| Compound | Space group | Theory | Formation energy [eV per atom] | experiment |
|---|---|---|---|---|
| YHfSbO₆ | P-1, No. 2 | GGA-PBEsol | -2.82 | - |
| PbLaO₂Cl | P2₁/m, No. 11 | r²SCANh | -2.60 | - |
| La2TeI2 | P-3m1 | GGA-PBE | -1.52 | - |
| beryllium oxide | Fm-3m, No. 225 | r2SCAN meta-GGA | -2.47 | BeO (bromellite, P63mc): formation enthalpy = -145.7 kcal/mol |